First-principles data

Task: estimate the HSE06 hybrid DFT result for monoclinic ordered Zr0.5Ti1.5VSi3 [Pm].
Answer: N(E) within ~0.4 eV of EF 0.475 states/eV per atom

Task: estimate the optPBE-vdW result for Ca substituting for Mg (2-fold site) in BaMg5Au2 [Immm] (1 in 20).
Answer: N(E) within ~0.4 eV of EF 0.567 states/eV per atom

Q: What does r2SCAN meta-GGA give for orthorhombic ZrNbB2 [Amm2]?
A: The N(E) within ~0.4 eV of EF is 0.377 states/eV per atom.

Task: estimate the r2SCAN+SOC result for hexagonal Hf3C2Si [P63/mmc].
Answer: N(E) within ~0.4 eV of EF 0.255 states/eV per atom

Task: estimate the r2SCAN meta-GGA result for LaNi2Al5 [Immm].
Answer: N(E) within ~0.4 eV of EF 0.323 states/eV per atom

Task: estimate the r2SCAN meta-GGA result for Mn2CoNi [I-4m2] (remark: doubtful: it relaxed to a cell whose proportions differ from the given one's by over 8%).
Answer: N(E) within ~0.4 eV of EF 0.777 states/eV per atom, electron spin polarization in an energy window around EF -42.16 % and maximum local spin moment 3.672 μB

Task: estimate the TM result for tetragonal FeIr6Pt [P4/mmm].
Answer: N(E) within ~0.4 eV of EF 1.105 states/eV per atom, electron spin polarization in an energy window around EF 18.32 % and maximum local spin moment 2.542 μB

Q: What does DFT (PBEsol) give for Ca_Fe⁰ in monoclinic CaFeO2Cl [C2/m] (supercell size: 30 atoms) (remark: not the ground state)?
A: The N(E) within ~0.4 eV of EF is 0.332 states/eV per atom, the electron spin polarization in an energy window around EF is -48.25 %, the net spin magnetisation per cell is 18.01 μB and the maximum local spin moment is 3.353 μB.

Task: estimate the r2SCAN meta-GGA result for Hf_Sc in rhombohedral Sc3C2 [R-3c] (sublattice concentration 1/18) (remark: doubtful: the cells may differ in a second way, such as a distortion that only some of them made, so their differences needn't come from the stated change).
Answer: N(E) within ~0.4 eV of EF 0.592 states/eV per atom

Task: estimate the PBEsol+SOC result for GdCoPbSi2 [Fmm2].
Answer: N(E) within ~0.4 eV of EF 0.739 states/eV per atom, maximum local spin moment 6.677 μB and highest atom-resolved orbital moment mL in absolute value 0.128 μB

Q: What does HSE06 hybrid DFT give for Pt_i⁰ in tetragonal Pt5GaP [P4/mmm] (supercell size: 28 atoms)?
A: The N(E) within ~0.4 eV of EF is 0.230 states/eV per atom.

Task: estimate the vdW-DF3-opt2 result for tetragonal Y4Zn4AlPb [P4/m] (remark: doubtful).
Answer: N(E) within ~0.4 eV of EF 0.685 states/eV per atom

Task: estimate the DFT (PBEsol) result for Rh substituting for Si (next to 4 Hf and 4 Si) in HfSi2 [C2/c] (1 in 20).
Answer: N(E) within ~0.4 eV of EF 0.284 states/eV per atom

Task: estimate the r2SCAN-L result for tetragonal Ca4SnP [P4/mmm].
Answer: N(E) within ~0.4 eV of EF 0.380 states/eV per atom

Q: What does BEEF-vdW give for Y substituting for Sr in SrLa2Ag [P4mm] (1 in 8)?
A: The N(E) within ~0.4 eV of EF is 1.309 states/eV per atom.

Task: estimate the HSE06 hybrid DFT result for Ag_Au in trigonal CuPd6AuSn4 [P-3m1] (sublattice concentration 1/4).
Answer: N(E) within ~0.4 eV of EF 0.269 states/eV per atom